DFT results

PET-MAD-S 1.6 (machine-learned potential) predicts that Hf1 Li1 Pb1 Rh1 (F-43m, No. 216) has a heat of formation of -0.46 eV per atom.
DFT (r2SCAN) gives Hg1 Se4 Si1 Tl2 (I-42m, No. 121) a mean atomic volume of 32.1 Å³ per atom.